Compound  Space group  Case  Functional  Remark  Result  experiment
Sc2S2Te  Immm  -  PBEsol  -  bulk modulus 54 GPa  -
PbSi₅  C2/m  +1.2% biaxial strain parallel to (001)  PBEsol  doubtful: the gap is so narrow that the bands may be crossed or inverted  calculated smallest direct gap 0.022 eV  -
Ga2AsSb  P3m1  +2.4% uniaxial strain along [11-20]  r2SCAN  -  lowest optical phonon at the zone centre (negative if imaginary) 40.03 cm⁻¹  -
Ba₂CuAu  P6₃/mmc  under uniaxial strain of +1.5% in the [11̄00] direction, other dimensions fixed  PBEsol  -  lowest optical phonon at the zone centre (negative if imaginary) 11.68 cm⁻¹  -
B20 NiSi  P2₁3  -2.4% uniaxial strain parallel to [111]  r2SCAN  -  lattice constant a 4.455 Å; density 6.522 g/cm³; mean distance to the nearest neighbour 2.331 Å; shortest distance from Si to its first shell of neighbours 2.303 Å; longest distance from Si to its first shell of neighbours 2.424 Å; mean transverse strain 0.864 %  unstrained NiSi (Pnma): density = 5.92 g/cm³
NbRh  P4/mmm  -0.8% biaxial strain parallel to (100)  BEEF-vdW  without LO-TO splitting  highest zone-center phonon 219 cm⁻¹  -
PdIn  Pm3̄m  -  PBEsol  -  electron-phonon coupling constant λ 0.541; electrons' mean free path at 300 K 8.105 nm  -
MgGeP₂O₈  C2/m  -  AFQMC  -  cohesive energy 5.282 eV/atom  -
Cd₃SeTe₂  P3̄m1  -  CHGNet 0.3.0 (machine-learned potential)  -  lowest optical phonon at the zone centre (negative if imaginary) -62.04 cm⁻¹  -
Cd₂AuAg₆Zn₃  C2/m  -  PET-OMat-S (machine-learned potential)  -  formation energy -0.06 eV per atom  -
WCo₂Ni  P4/mmm  -  PBEsol  -  formation energy -0.07 eV per atom  -
TiMo₂Pt  P4₂/mmc  -  LDA (VWN)  -  density of states within about 0.2 eV of the Fermi level 1.266 states/eV per atom  -